DFT results

| Compound | Symmetry | System | Theory | Remark | Result |
|---|---|---|---|---|---|
| Zn–S oxidation by H2O2(aq) in ZnS modeled as the Zn(OH)(H2O)2-SH cluster | - | 3 further explicit waters, etchant at 1 mol/L, an alternative to the lowest path found, multistep oxidation | LC-ωPBE-D3(BJ)/SMD//B3LYP-D4 | this method missed its lab check; the metal has fewer neighbors than in many solids, so may react far more easily than its film; the metal may hold too few waters; ωB97M-V's barriers on metals are below measured ones | activation free energy at 25 °C (largest rise from the reactants or any earlier minimum) 149.3 kJ mol⁻¹ |
| wurtzite BeO | #186 | F substituting for O complexed with a vacancy on the O sublattice, charge -1, atom: O with 3 Be at 1.57 to 1.58 Å, 2.6 Å from the defect | r²SCAN | leaves out electrons in basins with no nucleus | ground-state q_Bader(O) -1.69 e; shift in the QTAIM atomic charge of O from its value in the defect-free crystal 0.03 e |